| formula | space group | case | theory | remark | result |
|---|---|---|---|---|---|
| diffusion of boron along the Σ5 (310)[001] symmetrical tilt grain boundary in body-centered cubic molybdenum | - | - | DFT-r2SCAN | this method missed its lab check | B interstitial migration barrier along [001] 2.20 eV; B interstitial migration barrier along [1-30] 2.20 eV |
| ZrSi2 | Cmcm | Rh migration by the vacancy mechanism, on Si's site, paired with a vacancy of Si, axes c < a < b | optB86b-vdW on r2SCAN geometries | not checked against measurements; activation energies built on it missed their lab check | migration energy in the (010) plane 1.37 eV; upper bound on the 3D migration barrier 2.14 eV; highest saddle-point energy for solute jumps, relative to the most stable solute–vacancy pair 1.40 eV |
| a-InGaZnO (In:Ga:Zn = 4:1:1) | - | In atom (neighbours O at 2.12, 2.16, 2.19, 2.20 and 2.21 Å; H at 1.80 Å; nearest metal In at 2.96 Å; 1.8 Å from the defect) at an O vacancy holding two H (charge 0; as two H on metals; the missing O was bonded to 4 In; nearest metals In at 2.1 Å, In at 2.2 Å, In at 2.3 Å, In at 2.4 Å and Ga at 3.2 Å) | LAK on r2SCAN geometries | such values missed their lab check, which had only other elements; a learned potential made the glass | indium-115 quadrupolar coupling C_Q -179 MHz; EFG tensor asymmetry 0.30 |
| the aqueous cleavage of the Si-O bond of SiF3-OSiH3 (a cluster model of SiO2) by F⁻ | - | 1 further explicit water, etchant at 1 mol/L, associative path | r2SCAN-D4/SMD//B3LYP-D4 | this method missed its lab check; with so few waters the separated reactants lie too high, so the etchant seems too reactive | TS4 Gibbs energy ΔG referenced to the separate reactants at 25 °C (Si–O bond rupture) -35.9 kJ mol⁻¹; Gibbs free energy of the product complex relative to the separated reactants at 25 °C -68.7 kJ mol⁻¹ |
| a-InGaZnO (In:Ga:Zn = 10:1:1) | - | O atom (bonded to 3 In and 1 Ga; 2.71 Å from the defect) at an O vacancy holding two H (charge 0; as two H on metals; the missing O was bonded to 3 In and 1 Ga; nearest metals Ga at 1.8 Å, In at 2.3 Å, In at 2.4 Å, In at 2.5 Å and In at 3.6 Å) | LAK on r2SCAN geometries | such values missed their lab check; a learned potential made the glass; includes a lasting rearrangement of the glass | ¹⁷O QCC (C_Q) -2.54 MHz |
| one Si guest atom on free-standing monolayer 1H-WS2 with a top-and-bottom pair of V_S (closest possible) | - | - | rev-vdW-DF2 on r2SCAN+rVV10 geometries | r2SCAN+rVV10 missed the one such barrier measured; bonds of the sheet break open; partly strain, at r2SCAN+rVV10's lattice constant | barrier to cross the sheet from the site where it first adsorbs 2.92 eV; transition-state energy for permeation relative to the free atom -0.80 eV; penetration TS energy referenced to an adatom on the defect-free sheet 0.56 eV |
| gaseous BOF2 | - | name: difluorooxoboron | G0W0@ωB97X-D3(BJ)//ωB97X-D3(BJ) | not checked against measurements | ionisation energy of occupied level 1, counted from the highest, degenerate levels grouped 14.1 eV; ionisation energy of occupied level 2, counted from the highest, degenerate levels grouped 14.9 eV; ionisation energy of occupied level 3, counted from the highest, degenerate levels grouped 15.8 eV; ionisation energy of occupied level 4, counted from the highest, degenerate levels grouped 15.8 eV; ionisation energy of occupied level 5, counted from the highest, degenerate levels grouped 16.4 eV; ionisation energy of occupied level 6, counted from the highest, degenerate levels grouped 16.6 eV |
| a-InGaZnO (In:Ga:Zn = 3:1:1) | - | O atom (bonded to 2 In, 1 Ga and 1 Zn; 3.67 Å from the defect) at an O vacancy with one H 2.9 Å away (charge -1; as H on metal; the missing O was bonded to 2 In, 1 Ga and 1 Zn; the metals nearest to the vacant site are In at 1.4 Å, Ga at 1.7 Å, In at 2.5 Å, Zn at 2.5 Å and In at 3.6 Å) | LAK on r2SCAN geometries | such values missed their lab check; a learned potential made the glass; metals trap two of the electrons, and in HSE06 such forms are almost never as stable as charge +1 | ¹⁷O QCC (C_Q) 1.36 MHz |
| AlN(0001) with an F to top-Al ratio of 3:4 | - | recoil ejection of AlF from the surface, outward-normal kick to the whole AlF group incl. shared ligands, 3 Al-N and 1 F-Al bonds to the surface, Al 1.81 Å below the highest atom, 1.00 nm² cell, 0 K, one trajectory, 13.7 eV recoil, departing fragment = kicked atoms plus ligands that stayed on them, minus any that broke away | r2SCAN molecular dynamics | - | KE_⊥ of the departing fragment at 104.63 fs 1.12 eV; KE_⊥ of the departing fragment at 127.31 fs 0.71 eV; KE_⊥ of the departing fragment at 163.78 fs 0.78 eV |
| reaction Ti(CH3CH(CH2)O)(CH3CH(CH3)O)* → Ti(CH3CH(CH3)O)* + CH3CH(CH2)O* on Si/Ti-terminated Ti5Si3(0001) | - | - | optB88-vdW//rev-vdW-DF2 | this method puts whole depositions too far uphill; the program warned about an electronic state | reaction energy with each species adsorbed separately 0.48 eV |
| 2H-WSe2 (space group P63/mmc) with O replacing 1% of the Se atoms (3.2×10²⁰ cm⁻³) | - | bulk layered material, ordered neutral dopants, lattice constants fixed at pristine r2SCAN+rVV10 values, SOC neglected | TASK on r2SCAN+rVV10 geometries | not checked against measurements | doping-induced valence band edge shift (aligned at the host cores) 0.023 eV; unfolded weight at the valence band edge Ev 98 %; proportion of the VBM wavefunction residing on O 0.7 %; shift of the conduction band minimum on doping, referenced to the host atomic cores 0.018 eV; spectral weight retained by the conduction band edge 97 %; O-projected weight of the conduction-band edge 0.2 % |
| HfO2 | Pca21, orthorhombic | Al_Hf defect, spin-polarized, total moment 1 μB at charge state 0 and 0 μB at charge state -1 | HISS + one-dimensional multiphonon theory with HSE06 coupling | the same atoms are lower as another defect; near or past the s-wave limit, so it only shows fast capture; such values missed their lab check badly, and real capture can be far faster | σp (direct multiphonon, 300 K, q = -1) 3.5e-13 cm² |
| P-doped γ-InSe (space group R3m), 6.25% P on the Se sublattice, 1.1×10²¹ cm⁻³ | - | bulk layered, fixed cell of the undoped crystal (r2SCAN+rVV10), periodic neutral dopants, lower-half site (along z) with 3 In nearest neighbors, 3m site, SOC excluded | TASK on r2SCAN+rVV10 geometries | not checked against measurements; another form is close in energy, and other methods may prefer it | mean energy of the P p level in the valence band relative to the VBM -1.24 eV; bottom of the P p level in the valence band (above the valence band edge) -1.72 eV; phosphorus p band top in the valence band above the valence band edge -0.95 eV; fractional occupation of the P p level in the VB 100 %; share on P of the P p level in the valence band 30 % |
| perovskite CaTiO3 with 1 Ga for Ti and 1 Ta for Ti in 8 formula units | - | lowest arrangement found, stress-free, space group P1, pseudocubic axes a ≤ b ≤ c | DFT (LDA) | the same calculation in PBEsol on the r2SCAN+rVV10 structure missed its lab check | optical dielectric constant along the a axis 5.80; high-frequency dielectric constant along b 5.86; ε∞ (E ∥ c) 5.80 |
| amorphous GeS2 | - | one HCl molecule, at one cell's bottleneck, centred 2.56 Å from the nearest atom of the undisturbed glass, closest contact H to S 1.97 Å | transition-state theory on r2SCAN+rVV10 | not checked against measurements; a learned potential made the glass; for the intact gas, which may also react with the glass; uncertain by an order of magnitude or more; a real film may be far more permeable | common logarithm of that cell's permeation coefficient in mol/(m s Pa) for a dilute gas at 200 °C -22.0; common logarithm of that cell's permeation coefficient in mol/(m s Pa) for a dilute gas at 400 °C -20.0 |
| MgZn7Se8 | F-43m, cubic | Cr_Mg defect, atomically ordered alloy | DD-RSH-CAM | this method missed its lab check on levels | zero-phonon line for electron capture in charge state +1 2.73 eV; Franck-Condon shift dFC for capture of an electron by a center of charge +1 0.41 eV; average phonon energy for electron capture in charge state +1 26 meV; lower bound on the Huang–Rhys factor S for electron capture in charge state +1 15.8; classical ΔEb for nonradiative electron capture at charge +1 3.26 eV; emission maximum assuming radiative electron capture by a center of charge +1 2.32 eV |
| Mo3Al | Pm-3n, cubic | Ti_Mo defect, chemical potentials bounded by the elemental phases or spontaneous vacancy formation, competing compounds not considered | DFT-r2SCAN | not checked against measurements | solution energy of Ti under Mo-rich conditions, relative to bulk Ti -0.42 eV; solution energy of Ti under Al-rich conditions, relative to bulk Ti -0.77 eV |
| Zn-Ti co-doped wurtzite AlN with 16.7% Zn and 16.7% Ti on the cation sites | - | (0001) film under +1% biaxial strain, one quasirandom Al32Zn8Ti8N48 supercell, lowest of the unconstrained polarization-reversal paths found, 48 f.u. reversed | DFT (LDA) | not checked against measurements | energy barrier for polarization reversal 73.7 meV per formula unit |
| a-InGaZnO (In:Ga:Zn = 1:3:2) | - | In atom (neighbours O at 2.03, 2.07, 2.19, 2.22 and 2.27 Å; nearest metal Ga at 3.05 Å; 2.29 Å from the defect) at an O vacancy (charge +2; the missing O was bonded to 2 In, 1 Ga and 1 Zn; nearest metals Zn at 2.2 Å, In at 2.3 Å, In at 2.3 Å, Ga at 2.9 Å and Ga at 3.2 Å) | LAK on r2SCAN geometries | such values missed their lab check, which had only other elements; a learned potential made the glass | indium-115 quadrupolar coupling C_Q -117 MHz; EFG tensor asymmetry 0.48 |
| CaAu2 | Imma | - | DFT-r2SCAN | not checked against measurements | square of the intraband plasma energy along the a axis 35.4 eV²; squared Drude plasma frequency (ħω_p)² along b 21.2 eV²; square of the intraband plasma energy along the c axis 29.1 eV² |
| bare Co(0001) | - | surface Co atom (bonded to 9 Co, and to O of the adsorbate; 0.1 Å above the adsorbate-free surface's top heavy atom; one of 4 alike) beside the adsorbed product of the step O2 → O* + O* (O2 dissociates at its O-O bond), coverage 1.19 per nm² | RPBE ΔSCF on r2SCAN+rVV10 geometries | the product may have lower forms; about the mean of a spin-split line | Co 2p3/2 chemical shift referenced to the substrate's own Co 2p3/2 line 0.04 eV |
| H atom transfer from adsorbed CH3C to the Al-terminated Ni2Al3(10-11) surface, leaving CH2C* | - | - | RPBE//rev-vdW-DF2 | not checked against measurements | reaction energy with each species adsorbed separately 0.35 eV |
| abstraction reaction AlH(CH3)2 + F → AlH(CH2)(CH3) + HF in the gas phase | - | - | transition-state theory with Eckart tunneling on PW6B95-D3(BJ)//ωB97X-D3(BJ) | in ωB97M-V at 300 °C it's limited by collisions, so only an upper bound; overstated, as the saddle lies below the reactants; the pair may be trapped as a complex | base-10 logarithm of the limiting high-pressure rate constant k∞ in cm³ molecule⁻¹ s⁻¹ at 100 °C -9.2; base-10 logarithm of the limiting high-pressure rate constant k∞ in cm³ molecule⁻¹ s⁻¹ at 200 °C -9.2; base-10 logarithm of the limiting high-pressure rate constant k∞ in cm³ molecule⁻¹ s⁻¹ at 300 °C -9.1; base-10 logarithm of the limiting high-pressure rate constant k∞ in cm³ molecule⁻¹ s⁻¹ at 400 °C -9.1 |
| bulk crystalline LaF3 | P-3c1 | etch reaction LaF3(s) + 3 NH3(g) → La(NH2)3(g) + 3 HF(g) | ωB97M-V//r2SCAN+rVV10 | only r2SCAN+rVV10 has a lab check's verdict | overall reaction energy per atom removed 9.39 eV |